Simulation summary

1. Cs2RbTlCl4 (space group I4/mmm): HSE06 hybrid DFT (remark: doubtful: it includes the strain energy of another functional's geometry) energy of mixing from Rb3TlCl4 and Cs3TlCl4 in the I4/mmm structure 9.752 meV/atom